Computed values

With HSE, we obtain for InTaS2 (P63/mmc) a calculated electronic band gap of 0.0 eV.
With GW (G0W0@r²SCAN), we obtain for CdPdF6 (R-3) a calculated smallest direct gap of 5.10 eV, a Z_VBM of 0.74, a quasiparticle residue at the bottom of the conduction band of 0.76, a calculated fundamental gap including spin–orbit effects of 5.09 eV and a calculated smallest direct gap including spin–orbit coupling (SOC) of 5.09 eV.